DFT results

Mn3Al9Si (P63/mmc), Ga substituting for Al (13-fold site), 1 in 18 by LDA (remark: doubtful: the moment doesn't fit the electron count, so bands are partly filled on this k-mesh) => calculated HOMO-LUMO energy gap ΔEHL 0.000 eV
In2AlPSb2 (P3m1) by PBEsol+D3(BJ) => calculated HOMO-LUMO energy gap ΔEHL 0.000 eV
SrV2P4O14 (P-1), substitutional antimony on the phosphorus site (Sb_P) (site 1 of 2), 1 in 8 by HISS => calculated HOMO-LUMO energy gap ΔEHL 3.532 eV, total magnetization of the cell 8 Bohr magnetons, largest atomic spin magnetic moment 1.666 Bohr magnetons
Ga2Al4P3Sb3 (Pm) by WC => calculated HOMO-LUMO energy gap ΔEHL 0.090 eV
zincblende HgTe, substitutional calcium on the mercury site (Ca_Hg), 1 in 16 by PBEsol => calculated HOMO-LUMO energy gap ΔEHL 0.000 eV
CuSiO3 (Pmma), substitutional palladium on the copper site (Pd_Cu), 1 in 6 by AK13 (remark: not the ground state) => calculated HOMO-LUMO energy gap ΔEHL 1.245 eV
In2Ga5P3Sb4 (R3m), substitutional germanium on the antimony site (Ge_Sb) (site 1 of 4), 8.33% Ge by HSE06 => calculated HOMO-LUMO energy gap ΔEHL 0.000 eV
Cd5ZnS3Se3 (Pm), neutral cadmium self-interstitial (Cd_i), 24-atom cell by PBEsol => calculated HOMO-LUMO energy gap ΔEHL 0.000 eV